| Formula | Case | Method | Remark | Result |
|---|---|---|---|---|
| a free-standing (100) film of 6 cation layers cut from polar orthorhombic (Pca21) ZrO2 | polar axis c, in-plane lattice relaxed, with areas as cut, bare | one-shot HSE06 on r2SCAN+rVV10 orbitals and geometries | not checked against measurements; the film left that phase as it relaxed, and what it became depends on the search; the k-mesh can miss a band edge | ionisation energy (mean of both faces) 9.09 eV; average electron affinity (EA) of the top and bottom surfaces 3.42 eV; computed band-gap energy (counting any surface states) 5.67 eV |
| amorphous In-Zn oxide (In:Zn = 2:1) | O atom (bonded to 1 In and 3 Zn; to 1 In and 2 Zn without the defect; 3.68 Å from the defect) at an O vacancy (charge +2; the missing O was bonded to 3 In and 1 Zn; nearest metals In at 2.1 Å, In at 2.2 Å, Zn at 2.3 Å, In at 2.7 Å and Zn at 3.2 Å) | r2SCAN meta-GGA | not checked against measurements; a learned potential made the glass; includes a lasting rearrangement of the glass; without the cell's charged background, about 0.2 eV higher per unit of positive charge; with the core hole its sign may differ | initial-state O 1s core-level binding energy shift relative to the O average in the defect-free film -0.07 eV; O 1s binding energy shift in the initial-state approximation, relative to the same atom without the defect 0.34 eV |